DFT results

MgNiO2 in R-3m, neutral O vacancy, 28-atom cell
functional: PBE+U
net spin magnetization integrated over the cell: 14 Bohr magnetons
largest on-site spin moment: 1.707 Bohr magnetons

SnSi4C5 in P3m1, neutral Si vacancy (site 2 of 4), 30-atom cell
functional: PBE0
remark: doubtful: the moment doesn't fit the electron count, so bands are partly filled on this k-mesh
net spin magnetization integrated over the cell: 1.111 Bohr magnetons
largest on-site spin moment: 0.373 Bohr magnetons

wurtzite-derived MgGeN2, neutral vacant Mg site, simulation box of 32 atoms
functional: DFT-PBEsol
net spin magnetization integrated over the cell: 2 Bohr magnetons
largest on-site spin moment: 0.407 Bohr magnetons

rhombohedral KNbO3, Ti-for-Nb substitution, 1/7 substitution
functional: DFT-r2SCAN
net spin magnetization integrated over the cell: 1 Bohr magnetons
largest on-site spin moment: 0.091 Bohr magnetons

GeSi5N8 in I-4, neutral vacant Si site (site 1 of 2), simulation box of 28 atoms
functional: DFT-PBEsol
net spin magnetization integrated over the cell: 4 Bohr magnetons
largest on-site spin moment: 0.677 Bohr magnetons

HfZr3O8 in Pmm2, Nb-for-Zr substitution (site 1 of 2), 1/6 substitution
functional: DFT-PBE
net spin magnetization integrated over the cell: 1 Bohr magnetons
largest on-site spin moment: 0.445 Bohr magnetons

AlSb in P3m1, Ge substituting for Al, 1 in 18
functional: DFT-PBE
remark: doubtful
net spin magnetization integrated over the cell: 0.179 Bohr magnetons
largest on-site spin moment: 0.017 Bohr magnetons

MgGeO3 in C2/m, neutral Mg vacancy, 30-atom cell
functional: PBE+D3
net spin magnetization integrated over the cell: 2 Bohr magnetons
largest on-site spin moment: 0.425 Bohr magnetons